{"compound": "tungsten (110) after deposition of 14.2 O per nm² onto the bare surface", "system": "one impact of a neutral 25 eV Ar atom, incident along the normal, aimed at a point 0.1 Å from the highest W atom, on a line that passes 1.59 Å from O 1.2 Å above the top and 1.61 Å from O 1.2 Å above the top, slab at 0 K, at the moment of the greatest force on the projectile", "method": "r²SCAN+rVV10 on r²SCAN geometries", "remark": "not checked against measurements; one trajectory, not a mean", "potential energy (relative to the slab at rest and the projectile far away) [eV]": 18.82}
{"compound": "Mo(110) covered by a half-monolayer O adlayer in threefold hollows, (2×1) periodicity", "system": "one impact of a neutral 50 eV Ar atom, incident along the normal, aimed at a point 0.1 Å from the highest atom, which is O, on a line that passes 0.10 Å from O 1.1 Å above the top and 1.65 Å from Mo at the top, slab at 0 K, at the moment of the greatest force on the projectile", "method": "RPBE on r²SCAN geometries", "remark": "not checked against measurements; one trajectory, not a mean", "potential energy (relative to the slab at rest and the projectile far away) [eV]": 20.54}